When In2PTe [P4/mmm] is calculated with RPA@r2SCAN (remark: doubtful: the cell and its end members may not have kept one structure), the ΔE_mix vs. Fm3̄m InTe and Fm3̄m InP is 108.7 meV per atom.